amorphous ternary oxide containing indium and gallium in a mole ratio of 1 to 1, O atom (bonded to 3 In; 3.53 Å from the defect) at an O vacancy holding one H (charge -1; as H on metal; the missing O was bonded to 3 In and 1 Ga; nearest metals Ga at 1.5 Å, In at 2.4 Å, In at 2.4 Å, In at 2.5 Å and Ga at 3.6 Å) by r2SCAN meta-GGA (remark: not checked against measurements; a learned potential made the glass; it may ionize in a larger cell; metals trap two of the electrons, and in HSE06 such forms are almost never as stable as charge +1; without the cell's charged background, about 0.2 eV higher per unit of positive charge; with the core hole its sign may differ) → initial-state O 1s binding-energy shift (relative to its element's mean in the defect-free film) -0.78 eV, initial-state O 1s binding-energy shift (relative to the same atom without the defect) -0.02 eV